DFT results

HSE06 on r2SCAN geometries predicts that a Zn atom (bonded to 4 O at 1.96 to 2.12 Å) in amorphous phase of InGaZnO4 (3 K/ps quench) (pristine structure from quench run 3) (remark: such values missed their lab check; a learned potential made the glass) has a ⁶⁷Zn NQCC (C_Q) of 26.0 MHz.